Calculated properties

trigonal Ta2TiSiC4 [P3m1] / PET-OMat-S (machine-learned potential) / bulk modulus: 184 GPa
Rb2NaZnF6 [Fm-3m] / PET-MAD-S 1.6 (machine-learned potential) / bulk modulus: 45 GPa
orthorhombic Re5Ga [Cmmm] / r2SCAN / bulk modulus: 320 GPa
tetragonal ordered Hf0.5Ti1.5P [I4mm] / PET-OMat-S (machine-learned potential) / bulk modulus: 149 GPa